Calculated properties

At the PBEsol level, Ti2VAlC2 (P3m1) (on the lattice of Ti2NbAlC2) shows a density of states within about 0.4 eV of the Fermi energy of 0.388 states/eV per atom.

According to mBEEF, tetragonal Ti2MoPt (P4/mmm) has a density of states within about 0.4 eV of the Fermi energy of 0.668 states/eV per atom.

At the LAK level, Zr2Co (I4/mcm) shows a density of states within about 0.4 eV of the Fermi energy of 0.985 states/eV per atom.

At the PBEsol level, MgNiPdAl (I4/mmm) shows a density of states within about 0.4 eV of the Fermi energy of 0.436 states/eV per atom, a GH of 43.62 GPa, a Hill-averaged Young's modulus of 117.0 GPa, a max. Γ phonon freq. (computed cell) of 337.7 cm^-1, a ΔE_mix vs. P4/mmm MgNi2Al and P4/mmm MgPd2Al of 21.94 meV/atom and a Poisson's ratio from the Hill-averaged bulk and shear moduli of 0.341.